Simulation summary

Q: What does PET-OMAD, quasi-harmonic to first order, on a structure that the potential relaxed and DFT didn't give for Sc4Ru7Ge6 (Im-3m)?
A: The orientationally averaged coefficient of linear thermal expansion α at 300 K from a machine-learned interatomic potential is 9.2 ×10⁻⁶ K⁻¹, the average coefficient of linear thermal expansion between 300 and 1000 K from a machine-learned interatomic potential is 9.6 ×10⁻⁶ K⁻¹, the MLIP-predicted mode-averaged Gruneisen parameter at T = 300 K is 1.79, the thermal pressure coefficient at 300 K from a machine-learning potential is 4.50 MPa/K, the axial thermal expansivity along a at T = 300 K using a machine-learned force field is 9.2 ×10⁻⁶ K⁻¹ and the b-axis CTE at 300 K (ML potential) is 9.2 ×10⁻⁶ K⁻¹.

Q: What does a learned potential, quasi-harmonic to first order, on a structure that the potential relaxed and DFT didn't give for Ni3FeO4 (C2/m)?
A: The orientationally averaged coefficient of linear thermal expansion α at 300 K from a machine-learned interatomic potential is 9.0 ×10⁻⁶ K⁻¹, the average coefficient of linear thermal expansion between 300 and 1000 K from a machine-learned interatomic potential is 10.5 ×10⁻⁶ K⁻¹, the MLIP-predicted mode-averaged Gruneisen parameter at T = 300 K is 1.46 and the thermal pressure coefficient at 300 K from a machine-learning potential is 5.30 MPa/K.

Task: estimate the a learned potential, quasi-harmonic to first order, on a structure that the potential relaxed and DFT didn't result for PdPt4Cd4 (I4/mmm).
Answer: orientationally averaged coefficient of linear thermal expansion α at 300 K from a machine-learned interatomic potential 12.1 ×10⁻⁶ K⁻¹, average coefficient of linear thermal expansion between 300 and 1000 K from a machine-learned interatomic potential 12.4 ×10⁻⁶ K⁻¹, MLIP-predicted mode-averaged Gruneisen parameter at T = 300 K 2.45, thermal pressure coefficient at 300 K from a machine-learning potential 6.01 MPa/K, axial thermal expansivity along a at T = 300 K using a machine-learned force field 12.5 ×10⁻⁶ K⁻¹ and b-axis CTE at 300 K (ML potential) 12.5 ×10⁻⁶ K⁻¹

Task: estimate the PET-OMAD, quasi-harmonic to first order (on a structure that the potential relaxed and DFT didn't) result for Zr2PN (P63/mmc).
Answer: orientationally averaged coefficient of linear thermal expansion α at 300 K from a machine-learned interatomic potential 8.3 ×10⁻⁶ K⁻¹, average coefficient of linear thermal expansion between 300 and 1000 K from a machine-learned interatomic potential 9.4 ×10⁻⁶ K⁻¹, MLIP-predicted mode-averaged Gruneisen parameter at T = 300 K 1.81, axial thermal expansivity along a at T = 300 K using a machine-learned force field 4.4 ×10⁻⁶ K⁻¹, b-axis CTE at 300 K (ML potential) 4.4 ×10⁻⁶ K⁻¹ and MLIP-predicted c-axis CTE at 300 K 16.1 ×10⁻⁶ K⁻¹

Task: estimate the a learned potential, quasi-harmonic to first order, on a structure that the potential relaxed and DFT didn't result for Mg2ZrNi9B6 (C222).
Answer: orientationally averaged coefficient of linear thermal expansion α at 300 K from a machine-learned interatomic potential 9.4 ×10⁻⁶ K⁻¹, average coefficient of linear thermal expansion between 300 and 1000 K from a machine-learned interatomic potential 10.9 ×10⁻⁶ K⁻¹, MLIP-predicted mode-averaged Gruneisen parameter at T = 300 K 1.72, thermal pressure coefficient at 300 K from a machine-learning potential 5.73 MPa/K, axial thermal expansivity along a at T = 300 K using a machine-learned force field 9.5 ×10⁻⁶ K⁻¹ and b-axis CTE at 300 K (ML potential) 9.2 ×10⁻⁶ K⁻¹

Q: What does a learned potential, quasi-harmonic to first order, on a structure that the potential relaxed and DFT didn't give for Y2Zn17 (R-3m)?
A: The orientationally averaged coefficient of linear thermal expansion α at 300 K from a machine-learned interatomic potential is 19.4 ×10⁻⁶ K⁻¹, the MLIP-predicted mode-averaged Gruneisen parameter at T = 300 K is 1.96, the thermal pressure coefficient at 300 K from a machine-learning potential is 4.92 MPa/K, the axial thermal expansivity along a at T = 300 K using a machine-learned force field is 20.2 ×10⁻⁶ K⁻¹, the b-axis CTE at 300 K (ML potential) is 20.2 ×10⁻⁶ K⁻¹ and the MLIP-predicted c-axis CTE at 300 K is 18.0 ×10⁻⁶ K⁻¹.

Task: estimate the a learned potential, quasi-harmonic to first order, on a structure that the potential relaxed and DFT didn't result for Mo2P3 (P-6m2).
Answer: orientationally averaged coefficient of linear thermal expansion α at 300 K from a machine-learned interatomic potential 4.8 ×10⁻⁶ K⁻¹, average coefficient of linear thermal expansion between 300 and 1000 K from a machine-learned interatomic potential 5.5 ×10⁻⁶ K⁻¹, MLIP-predicted mode-averaged Gruneisen parameter at T = 300 K 1.08, thermal pressure coefficient at 300 K from a machine-learning potential 2.41 MPa/K, axial thermal expansivity along a at T = 300 K using a machine-learned force field 5.3 ×10⁻⁶ K⁻¹ and b-axis CTE at 300 K (ML potential) 5.3 ×10⁻⁶ K⁻¹

Q: What does a learned potential, quasi-harmonic to first order, on a structure that the potential relaxed and DFT didn't give for LuMnRh2 (Fm-3m)?
A: The orientationally averaged coefficient of linear thermal expansion α at 300 K from a machine-learned interatomic potential is 10.0 ×10⁻⁶ K⁻¹, the average coefficient of linear thermal expansion between 300 and 1000 K from a machine-learned interatomic potential is 10.4 ×10⁻⁶ K⁻¹, the MLIP-predicted mode-averaged Gruneisen parameter at T = 300 K is 1.74, the thermal pressure coefficient at 300 K from a machine-learning potential is 4.27 MPa/K, the axial thermal expansivity along a at T = 300 K using a machine-learned force field is 10.0 ×10⁻⁶ K⁻¹ and the b-axis CTE at 300 K (ML potential) is 10.0 ×10⁻⁶ K⁻¹.

Task: estimate the a learned potential, quasi-harmonic to first order, on a structure that the potential relaxed and DFT didn't result for V3BN (Cmcm).
Answer: orientationally averaged coefficient of linear thermal expansion α at 300 K from a machine-learned interatomic potential 5.4 ×10⁻⁶ K⁻¹, average coefficient of linear thermal expansion between 300 and 1000 K from a machine-learned interatomic potential 6.8 ×10⁻⁶ K⁻¹, MLIP-predicted mode-averaged Gruneisen parameter at T = 300 K 1.42, thermal pressure coefficient at 300 K from a machine-learning potential 4.31 MPa/K, axial thermal expansivity along a at T = 300 K using a machine-learned force field 4.2 ×10⁻⁶ K⁻¹ and b-axis CTE at 300 K (ML potential) 6.0 ×10⁻⁶ K⁻¹

Q: What does a learned potential, quasi-harmonic to first order, on a structure that the potential relaxed and DFT didn't give for NdNi4As3 (P4/mmm)?
A: The orientationally averaged coefficient of linear thermal expansion α at 300 K from a machine-learned interatomic potential is 14.2 ×10⁻⁶ K⁻¹, the average coefficient of linear thermal expansion between 300 and 1000 K from a machine-learned interatomic potential is 14.8 ×10⁻⁶ K⁻¹, the MLIP-predicted mode-averaged Gruneisen parameter at T = 300 K is 2.19, the thermal pressure coefficient at 300 K from a machine-learning potential is 5.63 MPa/K, the axial thermal expansivity along a at T = 300 K using a machine-learned force field is 16.5 ×10⁻⁶ K⁻¹ and the b-axis CTE at 300 K (ML potential) is 16.5 ×10⁻⁶ K⁻¹.

Task: estimate the PET-OMat, quasi-harmonic to first order (on a structure that the potential relaxed and DFT didn't) result for PaTc2Si (Fm-3m).
Answer: orientationally averaged coefficient of linear thermal expansion α at 300 K from a machine-learned interatomic potential 11.0 ×10⁻⁶ K⁻¹, average coefficient of linear thermal expansion between 300 and 1000 K from a machine-learned interatomic potential 11.3 ×10⁻⁶ K⁻¹, MLIP-predicted mode-averaged Gruneisen parameter at T = 300 K 2.58, axial thermal expansivity along a at T = 300 K using a machine-learned force field 11.0 ×10⁻⁶ K⁻¹, b-axis CTE at 300 K (ML potential) 11.0 ×10⁻⁶ K⁻¹ and MLIP-predicted c-axis CTE at 300 K 11.0 ×10⁻⁶ K⁻¹

Task: estimate the a learned potential, quasi-harmonic to first order, on a structure that the potential relaxed and DFT didn't result for NbCoB2 (Pnma).
Answer: orientationally averaged coefficient of linear thermal expansion α at 300 K from a machine-learned interatomic potential 6.0 ×10⁻⁶ K⁻¹, average coefficient of linear thermal expansion between 300 and 1000 K from a machine-learned interatomic potential 7.4 ×10⁻⁶ K⁻¹, MLIP-predicted mode-averaged Gruneisen parameter at T = 300 K 1.60, thermal pressure coefficient at 300 K from a machine-learning potential 4.98 MPa/K, axial thermal expansivity along a at T = 300 K using a machine-learned force field 5.8 ×10⁻⁶ K⁻¹ and b-axis CTE at 300 K (ML potential) 5.9 ×10⁻⁶ K⁻¹

Task: estimate the a learned potential, quasi-harmonic to first order, on a structure that the potential relaxed and DFT didn't result for PrNi5As3 (Cmcm).
Answer: orientationally averaged coefficient of linear thermal expansion α at 300 K from a machine-learned interatomic potential 11.6 ×10⁻⁶ K⁻¹, MLIP-predicted mode-averaged Gruneisen parameter at T = 300 K 1.93, thermal pressure coefficient at 300 K from a machine-learning potential 5.10 MPa/K, axial thermal expansivity along a at T = 300 K using a machine-learned force field 19.8 ×10⁻⁶ K⁻¹, b-axis CTE at 300 K (ML potential) 10.1 ×10⁻⁶ K⁻¹ and MLIP-predicted c-axis CTE at 300 K 4.8 ×10⁻⁶ K⁻¹

Q: What does a learned potential, quasi-harmonic to first order, on a structure that the potential relaxed and DFT didn't give for La2Pd3Ge5 (Ibam)?
A: The orientationally averaged coefficient of linear thermal expansion α at 300 K from a machine-learned interatomic potential is 11.9 ×10⁻⁶ K⁻¹, the MLIP-predicted mode-averaged Gruneisen parameter at T = 300 K is 1.95, the thermal pressure coefficient at 300 K from a machine-learning potential is 4.04 MPa/K, the axial thermal expansivity along a at T = 300 K using a machine-learned force field is 7.5 ×10⁻⁶ K⁻¹, the b-axis CTE at 300 K (ML potential) is 18.7 ×10⁻⁶ K⁻¹ and the MLIP-predicted c-axis CTE at 300 K is 9.5 ×10⁻⁶ K⁻¹.

Q: What does PET-OMAD, quasi-harmonic to first order (on a structure that the potential relaxed and DFT didn't) give for NaNbSe2 (P63/mmc)?
A: The orientationally averaged coefficient of linear thermal expansion α at 300 K from a machine-learned interatomic potential is 13.3 ×10⁻⁶ K⁻¹, the MLIP-predicted mode-averaged Gruneisen parameter at T = 300 K is 1.29, the axial thermal expansivity along a at T = 300 K using a machine-learned force field is 7.4 ×10⁻⁶ K⁻¹, the b-axis CTE at 300 K (ML potential) is 7.4 ×10⁻⁶ K⁻¹ and the MLIP-predicted c-axis CTE at 300 K is 25.1 ×10⁻⁶ K⁻¹.

Q: What does a learned potential, quasi-harmonic to first order, on a structure that the potential relaxed and DFT didn't give for Li4MnZr2Br12 (Cmmm)?
A: The orientationally averaged coefficient of linear thermal expansion α at 300 K from a machine-learned interatomic potential is 33.4 ×10⁻⁶ K⁻¹, the MLIP-predicted mode-averaged Gruneisen parameter at T = 300 K is 1.59, the thermal pressure coefficient at 300 K from a machine-learning potential is 2.51 MPa/K, the axial thermal expansivity along a at T = 300 K using a machine-learned force field is 26.4 ×10⁻⁶ K⁻¹, the b-axis CTE at 300 K (ML potential) is 52.1 ×10⁻⁶ K⁻¹ and the MLIP-predicted c-axis CTE at 300 K is 21.7 ×10⁻⁶ K⁻¹.

Q: What does PET-OMAD, quasi-harmonic to first order (on a structure that the potential relaxed and DFT didn't) give for TcAlSi (P4/nmm)?
A: The orientationally averaged coefficient of linear thermal expansion α at 300 K from a machine-learned interatomic potential is 8.1 ×10⁻⁶ K⁻¹, the average coefficient of linear thermal expansion between 300 and 1000 K from a machine-learned interatomic potential is 9.0 ×10⁻⁶ K⁻¹, the MLIP-predicted mode-averaged Gruneisen parameter at T = 300 K is 1.62, the axial thermal expansivity along a at T = 300 K using a machine-learned force field is 7.1 ×10⁻⁶ K⁻¹, the b-axis CTE at 300 K (ML potential) is 7.1 ×10⁻⁶ K⁻¹ and the MLIP-predicted c-axis CTE at 300 K is 10.0 ×10⁻⁶ K⁻¹.

Q: What does PET-OMat, quasi-harmonic to first order (on a structure that the potential relaxed and DFT didn't) give for YCoC (P42/mmc)?
A: The orientationally averaged coefficient of linear thermal expansion α at 300 K from a machine-learned interatomic potential is 8.1 ×10⁻⁶ K⁻¹, the MLIP-predicted mode-averaged Gruneisen parameter at T = 300 K is 1.51, the axial thermal expansivity along a at T = 300 K using a machine-learned force field is 1.6 ×10⁻⁶ K⁻¹, the b-axis CTE at 300 K (ML potential) is 1.6 ×10⁻⁶ K⁻¹ and the MLIP-predicted c-axis CTE at 300 K is 21.0 ×10⁻⁶ K⁻¹.

Q: What does PET-OMAD, quasi-harmonic to first order, on a structure that the potential relaxed and DFT didn't give for NaPd7H2 (Fm-3m)?
A: The orientationally averaged coefficient of linear thermal expansion α at 300 K from a machine-learned interatomic potential is 17.8 ×10⁻⁶ K⁻¹, the MLIP-predicted mode-averaged Gruneisen parameter at T = 300 K is 2.69, the thermal pressure coefficient at 300 K from a machine-learning potential is 7.93 MPa/K, the axial thermal expansivity along a at T = 300 K using a machine-learned force field is 17.8 ×10⁻⁶ K⁻¹, the b-axis CTE at 300 K (ML potential) is 17.8 ×10⁻⁶ K⁻¹ and the MLIP-predicted c-axis CTE at 300 K is 17.8 ×10⁻⁶ K⁻¹.

Task: estimate the a learned potential, quasi-harmonic to first order, on a structure that the potential relaxed and DFT didn't result for NaCuSe (P63/mmc).
Answer: orientationally averaged coefficient of linear thermal expansion α at 300 K from a machine-learned interatomic potential 23.9 ×10⁻⁶ K⁻¹, MLIP-predicted mode-averaged Gruneisen parameter at T = 300 K 1.22, thermal pressure coefficient at 300 K from a machine-learning potential 2.47 MPa/K, axial thermal expansivity along a at T = 300 K using a machine-learned force field 11.4 ×10⁻⁶ K⁻¹, b-axis CTE at 300 K (ML potential) 11.4 ×10⁻⁶ K⁻¹ and MLIP-predicted c-axis CTE at 300 K 48.9 ×10⁻⁶ K⁻¹

Task: estimate the a learned potential, quasi-harmonic to first order, on a structure that the potential relaxed and DFT didn't result for LaRu4Bi12 (Im-3).
Answer: orientationally averaged coefficient of linear thermal expansion α at 300 K from a machine-learned interatomic potential 11.3 ×10⁻⁶ K⁻¹, average coefficient of linear thermal expansion between 300 and 1000 K from a machine-learned interatomic potential 11.5 ×10⁻⁶ K⁻¹, MLIP-predicted mode-averaged Gruneisen parameter at T = 300 K 1.82, thermal pressure coefficient at 300 K from a machine-learning potential 2.78 MPa/K, axial thermal expansivity along a at T = 300 K using a machine-learned force field 11.3 ×10⁻⁶ K⁻¹ and b-axis CTE at 300 K (ML potential) 11.3 ×10⁻⁶ K⁻¹

Task: estimate the a learned potential, quasi-harmonic to first order, on a structure that the potential relaxed and DFT didn't result for Rh5Cd2ZnB2 (P4/mbm).
Answer: orientationally averaged coefficient of linear thermal expansion α at 300 K from a machine-learned interatomic potential 9.9 ×10⁻⁶ K⁻¹, average coefficient of linear thermal expansion between 300 and 1000 K from a machine-learned interatomic potential 10.6 ×10⁻⁶ K⁻¹, MLIP-predicted mode-averaged Gruneisen parameter at T = 300 K 2.00, thermal pressure coefficient at 300 K from a machine-learning potential 5.69 MPa/K, axial thermal expansivity along a at T = 300 K using a machine-learned force field 10.5 ×10⁻⁶ K⁻¹ and b-axis CTE at 300 K (ML potential) 10.5 ×10⁻⁶ K⁻¹

Q: What does a learned potential, quasi-harmonic to first order, on a structure that the potential relaxed and DFT didn't give for HoTcB2 (Pnma)?
A: The orientationally averaged coefficient of linear thermal expansion α at 300 K from a machine-learned interatomic potential is 6.1 ×10⁻⁶ K⁻¹, the average coefficient of linear thermal expansion between 300 and 1000 K from a machine-learned interatomic potential is 7.2 ×10⁻⁶ K⁻¹, the MLIP-predicted mode-averaged Gruneisen parameter at T = 300 K is 1.40, the thermal pressure coefficient at 300 K from a machine-learning potential is 3.60 MPa/K, the axial thermal expansivity along a at T = 300 K using a machine-learned force field is 6.5 ×10⁻⁶ K⁻¹ and the b-axis CTE at 300 K (ML potential) is 6.0 ×10⁻⁶ K⁻¹.

Task: estimate the a learned potential, quasi-harmonic to first order, on a structure that the potential relaxed and DFT didn't result for GdRh3B2 (P6/mmm).
Answer: orientationally averaged coefficient of linear thermal expansion α at 300 K from a machine-learned interatomic potential 9.2 ×10⁻⁶ K⁻¹, MLIP-predicted mode-averaged Gruneisen parameter at T = 300 K 2.20, thermal pressure coefficient at 300 K from a machine-learning potential 6.04 MPa/K, axial thermal expansivity along a at T = 300 K using a machine-learned force field 1.4 ×10⁻⁶ K⁻¹, b-axis CTE at 300 K (ML potential) 1.4 ×10⁻⁶ K⁻¹ and MLIP-predicted c-axis CTE at 300 K 24.8 ×10⁻⁶ K⁻¹